Y3CuO6 in P-1, No. 2, (110) surface plane, 11.5 Å slab | r2SCAN+D3(BJ) | theoretical band gap 1.04 eV
TaW5Mo3 in P-1, neutral W-on-Mo antisite (site 4 of 4), 36-atom cell | DFT (r2SCAN) | density of states within about 0.4 eV of the Fermi level 0.411 states/eV per atom
Cs4BeP2 in R-3m, No. 166, (10-10) surface plane, 8.6 Å slab | HISS+SOC | theoretical band gap 0.66 eV
WMo2Co2 in I4mm, No. 107, (110) surface plane, 4.4 Å slab | HSE12 | theoretical band gap 0.00 eV
Ta2W3S9Se in R3m, No. 160, neutral W monovacancy (V_W) (site 3 of 3), calculated in a cell of 45 atoms | r2SCAN+rVV10 | density of states within about 0.4 eV of the Fermi level 0.320 states/eV per atom
Mg2HfTi3O10 in Cm, No. 8 | optPBE-vdW | theoretical widest gap near the Fermi level 3.020 eV | theoretical gap between filled and empty levels 3.020 eV
La4AuBr5 in C2/m, No. 12 | vdW-DF2 | density of states within about 0.2 eV of the Fermi level 0.623 states/eV per atom
Cd4ZnS4Se in Imm2, No. 44, (100) surface plane, 8.1 Å slab | DFT-LDA | ionization energy 5.90 eV
H3GaNF3 in Aem2, No. 39 | DFT (PBEsol) | formation energy -1.63 eV per atom
HfGaAl in P4/nmm, No. 129, (001) surface plane, 20.9 Å slab | optB88-vdW | work function 4.35 eV
ZrTaC in C2/m, No. 12, (110) surface plane, 9.1 Å slab | DFT (PBEsol) | surface energy 2.91 J/m²
LaNiAs2 in P4/nmm, No. 129, (100) surface plane, 7.9 Å slab | mBEEF | density of states within about 0.2 eV of the Fermi level 0.708 states/eV per atom